Crystal; Case; Method; Distance from the H atom to its nearest neighbour, La (charge +1) [Å]; Displacement of the H atom from the lattice site (charge +1) [Å]
A-La2O3; hydrogen-on-oxygen substitution, substitutional site 1a, first coordination shell 6 × La and 6 × O, average site-to-neighbour distance 2.94 Å; r²SCAN; 2.81; 0.00